Simulation summary

When KAgPaSe₃ in Cmcm is calculated with r2SCAN+rVV10, the sizes of spin moments (with spin-orbit coupling, Pa) is 0.91 μB.
We ran r2SCAN+U on RbMnW₂O₈ in C2/m and found that its sizes of spin moments (with spin-orbit coupling, Mn) is 3.31 μB.
We ran DFT-r2SCAN on FeCo8Ir2 in C2/m and found that its sizes of spin moments (with spin-orbit coupling, Fe) is 3.02 μB, its sizes of spin moments (with spin-orbit coupling, Co) is 1.99 μB, its sizes of spin moments (with spin-orbit coupling, Ir) is 0.68 μB and its net spin moment (with spin-orbit coupling) is 19.32 μB per formula unit.
When FeRh₈Pt₂ in C2/m is calculated with DFT-r2SCAN, the sizes of spin moments (with spin-orbit coupling, Fe) is 3.38 μB and the sizes of spin moments (with spin-orbit coupling, Rh) is 0.15 μB.
When MnAu₈ in I4/mmm is calculated with DFT-r2SCAN, the sizes of spin moments (with spin-orbit coupling, Mn) is 4.37 μB.
We ran DFT-r2SCAN on Hf₃Zr₃VBi₂ in P6̄2m and found that its sizes of spin moments (with spin-orbit coupling, V) is 0.85 μB and its net spin moment (with spin-orbit coupling) is 1.07 μB per formula unit.
We ran r2SCAN+rVV10 on CrSnS₃ in P2₁/m and found that its sizes of spin moments (with spin-orbit coupling, Cr) is 2.80 μB.
When CuAmF₆ in Fm3̄m is calculated with DFT-r2SCAN, the sizes of spin moments (with spin-orbit coupling, Cu) is 0.87 μB, the sizes of spin moments (with spin-orbit coupling, Am) is 4.41 μB and the net spin moment (with spin-orbit coupling) is 3.84 μB per formula unit.